Computed values

crystal  case  theory  remark  result
amorphous InGaZnO4 (cooled at 3 K/ps)  In atom (bonded to 5 O; 3.34 Å from the defect) at interstitial H (charge -1; as H on metal; nearest metals Ga at 1.7 Å, Zn at 1.8 Å, Ga at 2.5 Å, In at 2.9 Å and In at 3.2 Å)  DFT (r2SCAN)  such values missed their lab check, which had only other elements; a learned potential made the glass; usually not the lowest form at this charge  quadrupole coupling constant C_Q of ¹¹⁵In 338 MHz; electric field gradient asymmetry parameter 0.58
a-InGaZnO (In:Ga:Zn = 4:2:3)  In atom (bonded to 5 O; 3.87 Å from the defect) at interstitial H (charge -1; as H on metal; nearest metals Zn at 1.8 Å, In at 1.9 Å, Zn at 3.0 Å, Zn at 3.1 Å and In at 3.2 Å)  LAK on r2SCAN geometries  such values missed their lab check, which had only other elements; a learned potential made the glass; usually not the lowest form at this charge  quadrupole coupling constant C_Q of ¹¹⁵In 178 MHz
amorphous In-Ga-Zn oxide (In:Ga:Zn = 10:1:1)  In atom (bonded to 6 O at 2.02 to 2.49 Å), defect-free, quenched sample 1  DFT (r2SCAN)  such values missed their lab check, which had only other elements; a learned potential made the glass  quadrupole coupling constant C_Q of ¹¹⁵In -349 MHz; electric field gradient asymmetry parameter 0.20
a-InGaZnO (In:Ga:Zn = 4:1:1)  In atom (bonded to 5 O; to 6 O without the defect; 3.02 Å from the defect) at interstitial H (charge -1; as H on metal; nearest metals Zn at 1.8 Å, In at 1.8 Å, In at 2.8 Å, Ga at 2.9 Å and In at 3.0 Å)  HSE06 on r2SCAN geometries  such values missed their lab check, which had only other elements; a learned potential made the glass; usually not the lowest form at this charge  quadrupole coupling constant C_Q of ¹¹⁵In 243 MHz
a-In2O3  In atom (bonded to 6 O; 3.91 Å from the defect) at interstitial H (charge +1; as a hydroxyl; nearest metals In at 2.6 Å, In at 2.8 Å, In at 2.9 Å, In at 3.2 Å and In at 3.3 Å)  LAK on r2SCAN geometries  such values missed their lab check, which had only other elements; a learned potential made the glass  quadrupole coupling constant C_Q of ¹¹⁵In -73 MHz
amorphous In-Ga-Zn oxide (In:Ga:Zn = 3:1:2)  In atom (bonded to 6 O; to 5 O without the defect; 3.77 Å from the defect) at interstitial H (charge +1; as a hydroxyl; nearest metals In at 2.6 Å, In at 2.7 Å, Ga at 2.9 Å, In at 3.0 Å and Ga at 3.1 Å)  DFT (r2SCAN)  such values missed their lab check, which had only other elements; a learned potential made the glass  quadrupole coupling constant C_Q of ¹¹⁵In -420 MHz; electric field gradient asymmetry parameter 0.29
amorphous In-Ga oxide (In:Ga = 3:1)  In atom (bonded to 5 O; to 6 O without the defect; 3.64 Å from the defect) at an O vacancy holding one H (charge +1; as H on metal; the missing O was bonded to 2 In and 1 Ga; nearest metals Ga at 1.8 Å, In at 2.6 Å, In at 2.6 Å, Ga at 2.9 Å and In at 3.6 Å)  HSE06 on r2SCAN geometries  such values missed their lab check, which had only other elements; a learned potential made the glass; the sign means little, as η is near 1  quadrupole coupling constant C_Q of ¹¹⁵In 302 MHz
a-InGaZnO (In:Ga:Zn = 5:1:3)  In atom (bonded to 6 O; 3.09 Å from the defect) at interstitial H (charge -1; as a hydroxyl; nearest metals Zn at 2.6 Å, In at 2.8 Å, In at 2.9 Å, In at 3.1 Å and In at 3.1 Å)  LAK on r2SCAN geometries  such values missed their lab check, which had only other elements; a learned potential made the glass; metals trap two of the electrons, and in HSE06 such forms are almost never as stable as charge +1; includes a lasting rearrangement of the glass  quadrupole coupling constant C_Q of ¹¹⁵In -277 MHz
a-InGaZnO (In:Ga:Zn = 1:1:4)  In atom (bonded to 6 O; 3.53 Å from the defect) at an O vacancy holding two H (charge 0; as two H on metals; the missing O was bonded to 1 In and 3 Zn; nearest metals Zn at 1.9 Å, Zn at 2.1 Å, Zn at 2.3 Å, In at 2.6 Å and Zn at 3.1 Å)  HSE06 on r2SCAN geometries  such values missed their lab check, which had only other elements; a learned potential made the glass  quadrupole coupling constant C_Q of ¹¹⁵In 99 MHz
a-InGaZnO (In:Ga:Zn = 2:2:1)  In atom (bonded to 5 O; 3.11 Å from the defect) at interstitial H (charge -1; as H on metal; nearest metals Ga at 1.6 Å, In at 2.7 Å, Zn at 2.8 Å, In at 3.1 Å and Ga at 3.5 Å)  HSE06 on r2SCAN geometries  such values missed their lab check, which had only other elements; a learned potential made the glass; usually not the lowest form at this charge; includes a lasting rearrangement of the glass  quadrupole coupling constant C_Q of ¹¹⁵In 169 MHz
a-InGaZnO (In:Ga:Zn = 3:2:1)  In atom (bonded to 6 O; 3.80 Å from the defect) at interstitial H (charge +1; as a hydroxyl; nearest metals Ga at 2.4 Å, In at 2.6 Å, Zn at 2.6 Å, Ga at 2.8 Å and In at 3.1 Å)  HSE06 on r2SCAN geometries  such values missed their lab check, which had only other elements; a learned potential made the glass  quadrupole coupling constant C_Q of ¹¹⁵In -271 MHz
a-InGaZnO (In:Ga:Zn = 3:1:1)  In atom (bonded to 6 O; to 7 O without the defect; 3.85 Å from the defect) at an O vacancy (charge +2; the missing O was bonded to 2 In and 1 Ga; nearest metals Ga at 1.9 Å, In at 2.2 Å, In at 2.2 Å, In at 3.4 Å and In at 3.8 Å)  LAK on r2SCAN geometries  such values missed their lab check, which had only other elements; a learned potential made the glass; includes a lasting rearrangement of the glass  quadrupole coupling constant C_Q of ¹¹⁵In -354 MHz
amorphous oxide of In and Ga in the atomic ratio 1:2  In atom (bonded to 5 O; 3.15 Å from the defect) at interstitial H (charge -1; as a hydroxyl; nearest metals Ga at 2.3 Å, Ga at 2.6 Å, Ga at 2.7 Å, In at 2.8 Å and Ga at 3.1 Å)  HSE06 on r2SCAN geometries  such values missed their lab check, which had only other elements; a learned potential made the glass; metals trap two of the electrons, and in HSE06 such forms are almost never as stable as charge +1; includes a lasting rearrangement of the glass; the sign means little, as η is near 1  quadrupole coupling constant C_Q of ¹¹⁵In -180 MHz
a-InGaZnO (In:Ga:Zn = 5:1:6)  In atom (bonded to 6 O at 2.10 to 2.30 Å), quenched structure 3, no defects  DFT (r2SCAN)  such values missed their lab check, which had only other elements; a learned potential made the glass  quadrupole coupling constant C_Q of ¹¹⁵In -86 MHz; electric field gradient asymmetry parameter 0.62
a-InGaZnO (In:Ga:Zn = 2:1:1)  In atom (bonded to 6 O; 3.44 Å from the defect) at interstitial H (charge +1; as a hydroxyl; nearest metals In at 2.4 Å, In at 2.5 Å, Ga at 2.6 Å, In at 2.8 Å and In at 3.0 Å)  DFT (r2SCAN)  such values missed their lab check, which had only other elements; a learned potential made the glass  quadrupole coupling constant C_Q of ¹¹⁵In 317 MHz; electric field gradient asymmetry parameter 0.54
amorphous oxide of In and Zn in the atomic ratio 1:1  In atom (bonded to 5 O; 3.09 Å from the defect) at an O vacancy holding one H (charge +1; as H on metal; the missing O was bonded to 1 In and 3 Zn; nearest metals Zn at 1.9 Å, Zn at 2.0 Å, Zn at 2.1 Å, Zn at 2.7 Å and In at 3.0 Å)  LAK on r2SCAN geometries  such values missed their lab check, which had only other elements; a learned potential made the glass; includes a lasting rearrangement of the glass; the sign means little, as η is near 1  quadrupole coupling constant C_Q of ¹¹⁵In 202 MHz